First-principles data

the gas-phase reaction WBr6 + H2O → WBr5(OH) + HBr was studied in PBE0-D3(BJ), where its magnitude of the imaginary vibrational frequency at the first-order saddle point equals 209 cm^-1, its O-H distance of the breaking bond at the TS equals 1.112 Å, its W-Br distance of the breaking bond at the TS equals 3.619 Å, its Br···H separation in the TS structure for the nascent bond equals 1.761 Å and its W···O separation in the TS structure for the nascent bond equals 2.101 Å.

the gas-phase reaction SiH3(NMe2) + H2O → SiH3(OH) + HNMe2 was studied in PBE0-D3(BJ), where its magnitude of the imaginary vibrational frequency at the first-order saddle point equals 1090 cm^-1, its O-H distance of the breaking bond at the TS equals 1.248 Å, its Si-N distance of the breaking bond at the TS equals 1.864 Å, its N···H separation in the TS structure for the nascent bond equals 1.238 Å and its Si···O separation in the TS structure for the nascent bond equals 2.094 Å.